Calculations on Ir thermal ALD (Ir(EtCp)(COD)/purge/HCOOH/purge) on Ir(211) (doses: 10 Pa for 2 s then 100 Pa for 10 s, with 5 s purges, cod: 1,5-cyclooctadiene) with a mean-field microkinetic model on optB88-vdW//rev-vdW-DF2 (worse than guessing on published processes) (remark: this model missed its lab check; every site acts as a step edge in the model; the precursor already loosens a ligand as it lands; the model has no sink for the precursor's carbon, so any that stays limits growth; no growth of Ir, with solid C favoured; that may be false, as this functional puts deposition too far uphill) yield a net number of Ir atoms deposited per unit area per cycle at 100 °C of 0.00 atoms/nm², a net number of Ir atoms deposited per unit area per cycle at 200 °C of 0.00 atoms/nm² and a net number of Ir atoms deposited per unit area per cycle at 300 °C of 0.00 atoms/nm².